Simulation summary

When Ca2Cr2Si2C (I4/mmm) is calculated with r2SCAN+rVV10, the bulk modulus is 82 GPa.

We ran r2SCAN+rVV10 on Cr3NaS3 (#176) and found that its volume is 18 Å³/atom.

We ran r²SCAN on BCV3 (#11) and found that its net moment is 0.0 μB/atom.

We ran HSE on F6Na3Tl (#12) and found that its theoretical band gap is 5.6 eV.

As measured, CuCl2 (C2/m) has a density of 3.39 g/cm³ (293 to 298 K) and a cohesive energy of 2.85 eV per atom (heats of formation). When CuCl2 (Pnnm) is calculated with r2SCAN+rVV10, the density is 3.52 g/cm³, the energy above competing phases is 7 meV/atom and the cohesive energy is 3.05 eV/atom.

We ran r²SCAN on CaMnTe2 (#156) and found that its theoretical least direct gap is 1.59 eV.

When CaN2Ti (001) (#59) (against: water) is calculated with r²SCAN, the semilocal ionisation energy is 3.11 eV and the semilocal electron affinity is 2.02 eV.

We ran r²SCAN on BCo2Mn (#82) and found that its largest atomic moment is 2.98 μB, its magnetisation is 1.81 T, its size of the spin polarisation at Fermi level is 38 % and its lead of parallel spins over the best other order is 22 meV per magnetic atom.